Computed values

With r2SCAN+rVV10, we obtain for one triplet O2 molecule in amorphous MgSiO$_{3}$ network (at one cell's lowest site, centred 2.6 Å from the nearest atom of the undisturbed glass, closest contact O to Mg 2.31 Å, at rest) (remark: a learned potential made the glass; bonds of the glass change; the search can miss sites where the gas takes an electron or reacts) a highest harmonic frequency from the guest-only partial Hessian of 1570 cm^-1, a 2nd highest harmonic frequency of the guest (host atoms fixed) of 230 cm^-1, a 3rd highest harmonic normal-mode frequency of the gas species with the glass network fixed of 210 cm^-1, a 4th highest harmonic normal-mode frequency of the gas species with the glass network fixed of 180 cm^-1, a 5th highest harmonic normal-mode frequency of the gas species with the glass network fixed of 170 cm^-1 and a 6th highest harmonic normal-mode frequency of the gas species with the glass network fixed of 120 cm^-1.
Calculations on one NH3 molecule in amorphous GeO$_{2}$ network (at one cell's bottleneck, centred 2.81 Å from the nearest atom of the undisturbed glass, closest contact H to O 2.24 Å, at the transition state) with r2SCAN+rVV10 (remark: a learned potential made the glass; one of the path's saddles is unconfirmed, so the barrier may be too low; a lower path may be missing) yield a 7th highest harmonic normal-mode frequency of the gas species with the glass network fixed of 260 cm^-1, a 8th highest harmonic normal-mode frequency of the gas species with the glass network fixed of 220 cm^-1, a 9th highest harmonic normal-mode frequency of the gas species with the glass network fixed of 170 cm^-1 and a 10th highest harmonic normal-mode frequency of the gas species with the glass network fixed of 120 cm^-1.